Calculated properties

Ta3MoSe8 in Imm2 (-0.5% uniaxial strain along [100]) was studied in rev-vdW-DF2, where its average volume per atom equals 21.7 Å³/atom.
Within GAM, PbHg4S5 in I4/mmm (2 GPa) is found to have a density of states within about 0.2 eV of the Fermi energy of 0.247 states/eV per atom.
Au5Zn4Al in P4/mmm was studied in r2SCAN, where its ΔH_f equals -0.24 eV atom⁻¹.
ScNi3Ga2 in P63/mmc (-3% [0001] uniaxial strain, lateral dimensions fixed) was studied in r2SCAN, where its computed energy gap equals 0.00 eV.
Mn6Te5S in R3 (uniaxial strain ∥ [11-20]: -0.8%) was studied in HISS, where its average volume per atom equals 24.0 Å³/atom.
Sc4CoPt2Pd in R-3m was studied in MACE-MPA-0 (machine-learned potential), where its lowest optical phonon frequency at Γ (imaginary shown as negative) equals 65.14 cm-1.
CsZnBiBr6 in P-31c was studied in HSE06, where its computed energy gap equals 4.30 eV.
Within r2SCAN-L, YGe2 in P6/mmm is found to have a density of states within about 0.2 eV of the Fermi energy of 0.473 states/eV per atom and a ⟨v_F⟩ of 6.895 10⁵ m/s.
Within vdW-DF-C09, Ba2PtPdPb4 in Amm2 (remark: doubtful: it includes the strain energy of another functional's geometry) is found to have a ΔH_f of -0.58 eV atom⁻¹.
Within r2SCAN, CaPdSi3 in Cmmm is found to have a density of states within about 0.2 eV of the Fermi energy of 0.299 states/eV per atom.
KGaSiS4 in I-4 was studied in SevenNet-l3i5 (machine-learned potential), where its c44 equals 10.65 GPa, its ν (Hill average) equals 0.278, its speed of sound (longitudinal, polycrystalline) equals 3.970 km/s, its aggregate shear-wave velocity V_S equals 2.203 km/s and its Θ_D (elastic) equals 246.4 K.
Within PBE0-1/3, IrSbTe in Pmn21 is found to have a computed energy gap of 1.60 eV.